Simulation summary

Task: estimate the r²SCAN+rVV10 result for the band of the O-H stretch of hydrogen-bonded OH bonded to Si (the lower in wavenumber of 2 such; one mode per cell) at the reacting site before the step O-H* + SiMe3(NEt2) → O-SiMe2(NEt2)* + CH4 on amorphous SiO2 with 4.1 OH per nm² (1.5 nm² cell) (remark: such values missed their lab check in r2SCAN+rVV10; one small patch, and a learned potential made the glass).
Answer: harmonic vibrational frequency 3443 1/cm and ω_harm (D in place of H) 2510 1/cm